With PBEsol, we obtain for Mg4Ce2PtCu (Pm, no. 6) a volume of 21.7 Å³/atom.
Calculations on YNiGa (Pnma, no. 62) with rev-vdW-DF2 yield a computed band gap of 0.00 eV.